Simulation summary

When a (1 0 0)-oriented surface of zinc scandium sulfide (ZnSc2S4) (space group Fd-3m) (top layer a half layer of Zn, then Sc2S4, from the bulk band edges) is calculated with r²SCAN, the electron affinity (EA) is 5.23 eV.
When a (1 1 1)-oriented surface of magnesium iridium silicide (Mg3Ir3Si8) (space group F-43m) (top layer Mg, then 6 Si) is calculated with r²SCAN, the work function is 3.62 eV.
When a (1 0 0)-oriented surface of monoclinic CaGa2O4 (top layer a half layer of Ca, then O, from the bulk band edges) is calculated with r²SCAN, the electron affinity (EA) is 2.46 eV.
We ran r²SCAN+rVV10 with HSE06 band edges on interstitial H in K3BAs2 (space group C2/c) and found that its number of unpaired electrons per defect of charge +1 is 0.00, its number of unpaired electrons per defect of charge 0 is 1 and its number of unpaired electrons per defect of charge -1 is 0.00.
We ran r²SCAN on a (0 1 1)-oriented surface of Y3Pd3InAl2 intermetallic (space group Amm2) (top layer a half layer of In, then Pd) and found that its work function is 3.87 eV.
We ran r²SCAN on a random solid solution of Mg(Ta0.643Bi0.357)2O6 (space group P42/mnm) and found that its ΔH_f is -2.50 eV per atom.
We ran r²SCAN+rVV10 with HSE06 band edges on a Sr atom occupying an Ag lattice site in AgIn2PSe2 (space group I-4m2) (at the allowed chemical potentials that minimize its formation energy) and found that its defect formation energy with E_F halfway between the VBM and CBM is 1.10 eV.
We ran r²SCAN with HSE06 band edges on Tb on Li's site in LiTbSe2 (space group R-3m) (in the growth that favours it most) (remark: further charges may be stable) and found that its defect formation energy with E_F halfway between the VBM and CBM is -1.73 eV.
We ran r²SCAN with HSE06 band edges on a C atom occupying a P lattice site in BaGe2P2 (space group P42mc) and found that its emission linewidth at room temperature for electron capture by the 0 charge state is 0.35 eV.
We ran r²SCAN+rVV10 on C14H20Br3IN2 (space group C2/c) and found that its NN H–N separation is 1.04 angstrom, its NN C–H separation is 1.08 angstrom, its NN C–N separation is 1.35 angstrom, its NN H–Br separation is 2.26 angstrom and its NN I–Br separation is 2.72 angstrom.
When a (0 1 0)-oriented surface of LaPdAl4 intermetallic (space group Cmcm) (top layer Al, then La) is calculated with r²SCAN, the work function is 3.83 eV.
We ran r²SCAN on the Y-Y pair (Y_Ca–Y_Ca) in calcium fluoride (CaF2) (space group Fm-3m) (remark: the host may rearrange around Y_Ca–Y_Ca(0); the host may rearrange around Y_Ca–Y_Ca(-1)) and found that its ε(0/−1) − E_v is 7.49 eV.
When a S atom occupying an O lattice site in anticotunnite Li2O is calculated with r²SCAN with HSE06 band edges (remark: further charges may be stable), the number of unpaired electrons per defect of charge +2 is 0.00, the number of unpaired electrons per defect of charge +1 is 1, the number of unpaired electrons per defect of charge 0 is 0.00, the number of unpaired electrons per defect of charge -1 is 1 and the number of unpaired electrons per defect of charge -2 is 0.00.
We ran r²SCAN on a (1 3 1)-oriented surface of calcium palladium platinum oxide (CaPdPt2O6) (space group Cmmm) (top layer O, then PdPt, from the bulk band edges) and found that its ionization potential (IP) is 4.91 eV.
We ran r²SCAN with HSE06 band edges on an Al atom occupying a Si lattice site in ordered MgGe0.5Si0.5N2 (space group Pmn21) (remark: further charges may be stable) and found that its number of unpaired electrons per defect of charge 0 is 1 and its number of unpaired electrons per defect of charge -1 is 0.00.
We ran r²SCAN on a dilute Se impurity in B2 FeRh (space group Pm-3m) (remark: it replaces Fe) and found that its solution energy at the solubility limit is 1.69 eV and its solute misfit volume is 2.7 Å³ per solute atom.